Simulation summary

[DFT-r2SCAN] InGaZnO₄ (amorphous, quench rate = 270 K/ps), Zn atom (with a share of the trapped electrons; neighbours O at 1.90, 1.96 and 2.00 Å; nearest metal Ga at 2.53 Å; 1.83 Å from the defect) at an O vacancy with one H 2.1 Å away (charge -1; as H on metal; the missing O was bonded to 1 Ga and 3 Zn; the metals nearest to the vacant site are Ga at 1.7 Å, Zn at 1.8 Å, Zn at 2.0 Å, Zn at 2.6 Å and Zn at 2.7 Å) (remark: a learned potential made the glass; it may ionize in a larger cell; metals trap two of the electrons, and in HSE06 such forms are almost never as stable as charge +1; includes a lasting rearrangement of the glass): additional s electron count in the atom's sphere compared with its defect-free value = 0.07
[ωB97X-D3(BJ)] TS of the protolysis PtF₆(g) + CH₃CH₂OH(g) → Pt(CH₃CH₂O)F₅(g) + HF(g), step 2 of the 2-step triplet mechanism: d(Pt–F) for the bond broken by the reaction = 2.37 angstrom, bond order (Mayer) of the Pt–F bond broken on going from reactants to products = 0.22, d(H–O) for the bond broken by the reaction = 3.35 angstrom, bond order (Mayer) of the H–O bond broken on going from reactants to products = 0.00, d(Pt–O) for the bond formed by the reaction = 2.78 angstrom, Mayer bond order for the platinum–oxygen bond established in the course of the reaction = 0.12
[rev-vdW-DF2//r²SCAN+rVV10] hydroxylated bixbyite In₂O₃(111) surface with a bridging OH density of 3.4 nm⁻², reaction O-H* + Ta(NMe2)5 → O-Ta(NMe2)4* + HNMe2 (first ligand exchange), 1.78 nm² supercell (remark: r2SCAN+rVV10 missed its lab check on barriers; a barrierless path may exist; charge probably enters the slab's conduction band, so it's sensitive to the k-mesh and method): reverse activation energy from the adsorbed products = 0.82 eV
[PBEsol on r²SCAN geometries] RuTi (Pm-3m), Fe_{Ru} center, chemical-potential range limited by precipitation of the pure elements or by vacancies forming spontaneously, without other compounds as competing phases (remark: not checked against measurements): defect formation energy of dissolved Fe, Ru-rich chemical potentials, bulk Fe reference = 0.67 eV, defect formation energy of dissolved Fe, Ti-rich chemical potentials, bulk Fe reference = -0.84 eV
[r²SCAN+rVV10] β-Si3N4(0001) with 6.0 NH2 and 6.0 NH per nm², band of the N-H stretch of NH bonded to Hf and Si (one mode per cell) at the reacting site after the step N-H* + N-Hf(NH2)3* → (N)2Hf(NH2)2* + NH3 (earlier: HfCl4 binds at N-H and loses Cl as HCl, then NH3 replaces the grafted group's Cl with NH2, releasing HCl (three times)), 1.5 nm² cell (remark: not checked against measurements; the product may have lower forms): infrared intensity I⊥ (per cell, field perpendicular to the surface plane) = 0.0 km/mol
[DFT (LDA)] 1L GaInSe₃ (α-In₂Se₃ prototype, bottom→top Se-Ga-Se-In-Se), optimized from a polar initial structure, lower metal tetrahedrally and upper metal octahedrally coordinated (remark: not checked against measurements): computed band-gap energy = 0.38 eV
[HSE06 on r²SCAN geometries] amorphous 2:1:1 indium-gallium-zinc oxide, Zn atom (bonded to 4 O; 3.36 Å from the defect) at an O vacancy holding one H (charge -1; as H on metal; the missing O was bonded to 1 Ga and 2 Zn; nearest metals Zn at 1.6 Å, Ga at 1.6 Å, Zn at 2.6 Å, Zn at 2.7 Å and Zn at 3.4 Å) (remark: such values missed their lab check; a learned potential made the glass; it may ionize in a larger cell; metals trap two of the electrons, and in HSE06 such forms are almost never as stable as charge +1): C_Q (e²qQ/h) of ⁶⁷Zn = -10.1 MHz
[rev-vdW-DF2] H-terminated Si(100)-(2×1) (one H per dimer atom), band of the C-C stretch of CH3 bonded to C (mixed with the C-C stretch of CH2 bonded to C and Si; one mode per cell) at the reacting site after the step Si-H* + Si(nPr)Cl3 → Si-Si(nPr)Cl2* + HCl, 1.2 nm² surface cell (remark: the product may have lower forms): harmonic frequency = 1019 cm-1